Task: estimate the r²SCAN+rVV10 result for an unsupported 7-cation-layer (001) slab cleaved from ferroelectric o-ZrO2 (Pca21) (polar axis along c, clean surfaces, labeled by the as-cut polarization) (remark: not checked against measurements; the film left that phase as it relaxed, and what it became depends on the search).
Answer: average M–O_4c bond length on the positive polar face 2.25 angstrom and mean net Bader charge of O coordinated to 4 metal atoms at the positive polar face -1.38 e